Calculated properties

compound & space group & case & theory & result \\
\hline
ZrOHCl & Pmm2 & - & GGA-PBE & E$_{form}$ -1.3 eV atom⁻¹ \\
Ti2TaMo3 & Cmmm & -1% biaxial strain in the (001) plane & vdW-DF-C09 & electronic density of states near the Fermi level (within about 0.2 eV) 1.113 states/eV per atom \\